Simulation summary

r2SCAN+rVV10 on rev-vdW-DF2 geometries gives an ordered monolayer of the alcohol C18H38O (R-OH → RO* + ½ H2, R = octadecyl) on Al(111) (clean surface) (3.63 molecules per nm², 1 per cell) (remark: not checked against measurements) a φ (uncoated substrate) of 4.17 eV.

rev-vdW-DF2 gives an ordered monolayer of the sulfonic acid C12H26O3S (R-SO3H → RSO3* + ½ H2, R = dodecyl) on Ir(111) (clean surface) (3.93 molecules per nm², 1 per cell) (remark: not checked against measurements) a φ (uncoated substrate) of 5.78 eV.

BEEF-vdW on rev-vdW-DF2 geometries predicts that an ordered monolayer of the thiol C10H5F17S (R-SH → RS* + ½ H2, R = 1H,1H,2H,2H-perfluorodecyl) on Ti(0001) (clean surface) (3.37 molecules per nm², 1 per cell) (remark: not checked against measurements; r2SCAN+rVV10's magnetism here may be an artefact) has a φ (uncoated substrate) of 4.53 eV.

optB88-vdW on rev-vdW-DF2 geometries predicts that an ordered monolayer of the thiol C6H5F9S (R-SH → RS* + ½ H2, R = 1H,1H,2H,2H-perfluorohexyl) on Pt(111) (clean surface) (3.75 molecules per nm², 1 per cell) (remark: not checked against measurements; noisy by about 0.05 eV) has a φ (uncoated substrate) of 5.98 eV.

BEEF-vdW on rev-vdW-DF2 geometries gives an ordered monolayer of the thiol C18H38S (R-SH → RS* + ½ H2, R = octadecyl) on bare Cu(110) (3.72 molecules per nm², 1 per cell) (remark: not checked against measurements) a φ (uncoated substrate) of 4.66 eV.

r2SCAN+rVV10 on rev-vdW-DF2 geometries predicts that an ordered monolayer of the carboxylic acid C12H22O2 (R-COOH → RCOO* + ½ H2, R = undec-10-enyl) on Ta(110) (clean surface) (5.21 molecules per nm², 2 per cell) (remark: not checked against measurements) has a φ (uncoated substrate) of 5.00 eV.